DFT results

Q: What does LAK on r²SCAN geometries give for a Ga atom (bonded to 4 O; 2.88 Å from the defect) at an O vacancy (charge +2; the missing O was bonded to 2 In, 1 Ga and 1 Zn; nearest metals In at 2.4 Å, In at 2.5 Å, Zn at 2.5 Å, Ga at 2.9 Å and Ga at 3.4 Å) in a-InGaZnO4 model prepared by cooling at 3 K/ps (remark: such values missed their lab check; a learned potential made the glass)?
A: The C_Q(⁷¹Ga) is 22.1 MHz.